## tetragonal KBa<sub>2</sub>GdTe<sub>4</sub> [I-4m2]
r²SCAN+rVV10 results
formation enthalpy: -1.76 eV/atom